Calculated properties

At the r²SCAN level, a Ga atom (bonded to 4 O; 3.11 Å from the defect) at interstitial H (charge +1; as a hydroxyl; nearest metals In at 2.7 Å, In at 2.8 Å, In at 2.9 Å, In at 2.9 Å and In at 3.0 Å) in amorphous In-Ga-Zn-O (In:Ga:Zn = 2:3:1) (remark: not checked against measurements; a learned potential made the glass; without the cell's charged background, about 0.2 eV higher per unit of positive charge; with the core hole its sign may differ) shows a Ga 1s BE shift (initial state only) vs. mean Ga BE of the defect-free film of -0.01 eV and an initial-state Ga 1s core-level shift (CLS) from the same atom's binding energy in the pristine structure of 0.14 eV.
According to r²SCAN, a Ga atom (bonded to 4 O; 3.91 Å from the defect) (the higher in shift of 2 such) at an O vacancy (charge 0; the missing O was bonded to 2 Ga and 1 Zn; nearest metals Ga at 1.6 Å, Ga at 1.6 Å, Zn at 2.0 Å, Zn at 3.8 Å and In at 3.8 Å) in amorphous InGaZnO4 (remark: not checked against measurements; a learned potential made the glass; with the core hole its sign may differ) has a Ga 1s BE shift (initial state only) vs. mean Ga BE of the defect-free film of 0.23 eV and an initial-state Ga 1s core-level shift (CLS) from the same atom's binding energy in the pristine structure of 0.04 eV.
At the r²SCAN level, a Ga atom (bonded to 4 O; 3.90 Å from the defect) at an O vacancy (charge 0; the missing O was bonded to 1 In, 1 Ga and 2 Zn; nearest metals Zn at 1.5 Å, Ga at 1.7 Å, In at 1.9 Å, Zn at 2.6 Å and Zn at 3.6 Å) in amorphous In-Ga-Zn-O (In:Ga:Zn = 2:1:2) (remark: not checked against measurements; a learned potential made the glass; with the core hole its sign may differ) shows a Ga 1s BE shift (initial state only) vs. mean Ga BE of the defect-free film of -0.07 eV and an initial-state Ga 1s core-level shift (CLS) from the same atom's binding energy in the pristine structure of -0.06 eV.
According to r²SCAN, a Ga atom (bonded to 4 O; 3.73 Å from the defect) at an O vacancy (charge 0; the missing O was bonded to 1 In, 2 Ga and 1 Zn; nearest metals In at 1.4 Å, Ga at 1.8 Å, Zn at 2.5 Å, Ga at 2.5 Å and Ga at 3.5 Å) in amorphous In-Ga-Zn-O (In:Ga:Zn = 1:2:1) (remark: not checked against measurements; a learned potential made the glass; with the core hole its sign may differ) has a Ga 1s BE shift (initial state only) vs. mean Ga BE of the defect-free film of -0.06 eV and an initial-state Ga 1s core-level shift (CLS) from the same atom's binding energy in the pristine structure of 0.05 eV.
At the r²SCAN level, a Ga atom (bonded to 4 O; 3.49 Å from the defect) at interstitial H (charge -1; as a hydroxyl; nearest metals Ga at 2.4 Å, Zn at 2.5 Å, Zn at 2.5 Å, Zn at 2.6 Å and Zn at 3.0 Å) in amorphous gallium zinc oxide with an atomic Ga:Zn ratio of 1:2 (remark: not checked against measurements; a learned potential made the glass; it may ionize in a larger cell; metals trap two of the electrons, and in HSE06 such forms are almost never as stable as charge +1; without the cell's charged background, about 0.2 eV higher per unit of positive charge; with the core hole its sign may differ) shows a Ga 1s BE shift (initial state only) vs. mean Ga BE of the defect-free film of 0.08 eV and an initial-state Ga 1s core-level shift (CLS) from the same atom's binding energy in the pristine structure of -0.11 eV.
According to r²SCAN, a Ga atom (bonded to 4 O; 3.71 Å from the defect) at an O vacancy (charge +2; the missing O was bonded to 3 Ga; nearest metals Ga at 2.0 Å, Ga at 2.1 Å, Ga at 2.7 Å, Ga at 3.0 Å and Ga at 3.0 Å) in amorphous Ga2O3 (remark: not checked against measurements; a learned potential made the glass; without the cell's charged background, about 0.2 eV higher per unit of positive charge; with the core hole its sign may differ) has a Ga 1s BE shift (initial state only) vs. mean Ga BE of the defect-free film of 0.30 eV and an initial-state Ga 1s core-level shift (CLS) from the same atom's binding energy in the pristine structure of 0.26 eV.
At the r²SCAN level, a Ga atom (bonded to 5 O; 2.91 Å from the defect) at interstitial H (charge +1; as a hydroxyl; nearest metals Ga at 2.4 Å, Ga at 2.6 Å, In at 2.7 Å, Ga at 2.9 Å and Ga at 3.6 Å) in amorphous indium gallium oxide with an atomic In:Ga ratio of 1:5 (remark: not checked against measurements; a learned potential made the glass; without the cell's charged background, about 0.2 eV higher per unit of positive charge; with the core hole its sign may differ) shows a Ga 1s BE shift (initial state only) vs. mean Ga BE of the defect-free film of -0.04 eV and an initial-state Ga 1s core-level shift (CLS) from the same atom's binding energy in the pristine structure of 0.04 eV.
At the r²SCAN level, a Ga atom (bonded to 4 O; 3.96 Å from the defect) at an O vacancy (charge 0; the missing O was bonded to 4 Zn; nearest metals Zn at 1.6 Å, Zn at 1.7 Å, Zn at 1.7 Å, Zn at 1.9 Å and Zn at 3.7 Å) in amorphous gallium zinc oxide with an atomic Ga:Zn ratio of 1:5 (remark: not checked against measurements; a learned potential made the glass; with the core hole its sign may differ) shows a Ga 1s BE shift (initial state only) vs. mean Ga BE of the defect-free film of 0.20 eV and an initial-state Ga 1s core-level shift (CLS) from the same atom's binding energy in the pristine structure of 0.09 eV.
At the r²SCAN level, a Ga atom (neighbours O at 1.80, 1.86 and 1.89 Å; H at 1.62 Å; nearest metal Ga at 2.83 Å; 1.62 Å from the defect) at an O vacancy holding one H (charge -1; as H on metal; the missing O was bonded to 1 In and 2 Ga; nearest metals Ga at 1.9 Å, Ga at 2.0 Å, In at 2.2 Å, In at 3.1 Å and Ga at 3.2 Å) in amorphous In-Ga oxide (In:Ga = 1:1) (remark: not checked against measurements; a learned potential made the glass; it may ionize in a larger cell; metals trap two of the electrons, and in HSE06 such forms are almost never as stable as charge +1; without the cell's charged background, about 0.2 eV higher per unit of positive charge; with the core hole its sign may differ) shows a Ga 1s BE shift (initial state only) vs. mean Ga BE of the defect-free film of 0.16 eV and an initial-state Ga 1s core-level shift (CLS) from the same atom's binding energy in the pristine structure of 0.13 eV.
At the r²SCAN level, a Ga atom (bonded to 4 O; 3.91 Å from the defect) at an O vacancy holding one H (charge -1; as H on metal; the missing O was bonded to 3 In; nearest metals In at 1.7 Å, In at 2.1 Å, In at 2.3 Å, Ga at 3.0 Å and Zn at 3.1 Å) in amorphous In-Ga-Zn-O (In:Ga:Zn = 4:2:3) (remark: not checked against measurements; a learned potential made the glass; it may ionize in a larger cell; metals trap two of the electrons, and in HSE06 such forms are almost never as stable as charge +1; without the cell's charged background, about 0.2 eV higher per unit of positive charge; with the core hole its sign may differ) shows a Ga 1s BE shift (initial state only) vs. mean Ga BE of the defect-free film of 0.18 eV and an initial-state Ga 1s core-level shift (CLS) from the same atom's binding energy in the pristine structure of 0.08 eV.
According to r²SCAN, a Ga atom (bonded to 4 O; 3.52 Å from the defect) at interstitial H (charge +1; as a hydroxyl; nearest metals Ga at 2.3 Å, Ga at 2.4 Å, Zn at 2.4 Å, Ga at 2.7 Å and Ga at 2.8 Å) in amorphous gallium zinc oxide with an atomic Ga:Zn ratio of 5:1 (remark: not checked against measurements; a learned potential made the glass; without the cell's charged background, about 0.2 eV higher per unit of positive charge; with the core hole its sign may differ) has a Ga 1s BE shift (initial state only) vs. mean Ga BE of the defect-free film of 0.03 eV and an initial-state Ga 1s core-level shift (CLS) from the same atom's binding energy in the pristine structure of 0.20 eV.
At the r²SCAN level, a Ga atom (bonded to 5 O; 3.72 Å from the defect) at an O vacancy holding two H (charge +2; as one H on metal and a hydroxyl; the missing O was bonded to 1 In and 2 Ga; nearest metals Ga at 1.8 Å, In at 2.1 Å, Ga at 2.2 Å, In at 3.3 Å and Ga at 3.6 Å) in amorphous indium gallium oxide with an atomic In:Ga ratio of 1:2 (remark: not checked against measurements; a learned potential made the glass; the structure isn't a minimum in HSE06; without the cell's charged background, about 0.2 eV higher per unit of positive charge; with the core hole its sign may differ) shows a Ga 1s BE shift (initial state only) vs. mean Ga BE of the defect-free film of 0.03 eV and an initial-state Ga 1s core-level shift (CLS) from the same atom's binding energy in the pristine structure of 0.03 eV.
According to r²SCAN, a Ga atom (bonded to 4 O; 2.98 Å from the defect) at interstitial H (charge -1; as a hydroxyl; nearest metals Zn at 2.5 Å, Ga at 2.5 Å, In at 2.7 Å, In at 2.8 Å and Ga at 3.0 Å) in amorphous In-Ga-Zn-O (In:Ga:Zn = 3:2:1) (remark: not checked against measurements; a learned potential made the glass; metals trap two of the electrons, and in HSE06 such forms are almost never as stable as charge +1; without the cell's charged background, about 0.2 eV higher per unit of positive charge; with the core hole its sign may differ) has a Ga 1s BE shift (initial state only) vs. mean Ga BE of the defect-free film of -0.05 eV and an initial-state Ga 1s core-level shift (CLS) from the same atom's binding energy in the pristine structure of -0.08 eV.
At the r²SCAN level, a Ga atom (bonded to 4 O; to 5 O without the defect; 2.36 Å from the defect) at an O vacancy (charge 0; the missing O was bonded to 1 In and 3 Ga; nearest metals Ga at 1.4 Å, Ga at 1.5 Å, Ga at 2.4 Å, In at 2.4 Å and Ga at 3.2 Å) in amorphous In-Ga-Zn-O (In:Ga:Zn = 1:3:2) (remark: not checked against measurements; a learned potential made the glass; with the core hole its sign may differ) shows a Ga 1s BE shift (initial state only) vs. mean Ga BE of the defect-free film of 0.46 eV and an initial-state Ga 1s core-level shift (CLS) from the same atom's binding energy in the pristine structure of 0.26 eV.
At the r²SCAN level, a Ga atom (neighbours O at 1.84, 1.85 and 1.87 Å; H at 1.64 Å; nearest metal Zn at 3.01 Å; 1.64 Å from the defect) at an O vacancy holding two H (charge +2; as one H on metal and a hydroxyl; the missing O was bonded to 1 In, 1 Ga and 1 Zn; nearest metals Zn at 1.7 Å, Ga at 2.0 Å, In at 2.8 Å, Zn at 3.3 Å and Zn at 3.3 Å) in amorphous In-Ga-Zn-O (In:Ga:Zn = 5:1:6) (remark: not checked against measurements; a learned potential made the glass; without the cell's charged background, about 0.2 eV higher per unit of positive charge; with the core hole its sign may differ) shows a Ga 1s BE shift (initial state only) vs. mean Ga BE of the defect-free film of 0.43 eV and an initial-state Ga 1s core-level shift (CLS) from the same atom's binding energy in the pristine structure of 0.55 eV.
According to r²SCAN, a Ga atom (bonded to 4 O; 3.31 Å from the defect) at an O vacancy holding one H (charge +1; as H on metal; the missing O was bonded to 2 Ga and 1 Zn; nearest metals Ga at 1.8 Å, Zn at 2.2 Å, Ga at 2.8 Å, Ga at 3.1 Å and Ga at 3.3 Å) in amorphous gallium zinc oxide with an atomic Ga:Zn ratio of 2:1 (remark: not checked against measurements; a learned potential made the glass; without the cell's charged background, about 0.2 eV higher per unit of positive charge; with the core hole its sign may differ) has a Ga 1s BE shift (initial state only) vs. mean Ga BE of the defect-free film of 0.32 eV and an initial-state Ga 1s core-level shift (CLS) from the same atom's binding energy in the pristine structure of -0.25 eV.